{"compound": "splitting of CHCCCH2CHC* into co-products CCHCH2CC* and CH* on the (111) face of iridium", "method": "optB88-vdW//rev-vdW-DF2", "remark": "the same calculation in rev-vdW-DF2 missed its lab check", "barrier height from the adsorbed reactant to the transition state [eV]": 1.25}
{"compound": "the aqueous reaction H2O2 + Ti(OH)2(OOH)(NHTi(OH)3) → Ti(OH)2(OOH)2 + Ti(OH)3(NH2)", "system": "undissociated molecules at 1 mol/L in pure water, no explicit solvent", "method": "r2SCAN-D4/SMD//B3LYP-D4", "remark": "checked against only a few measurements", "Gibbs free energy of reaction at 25 °C [kJ mol⁻¹]": -60.6}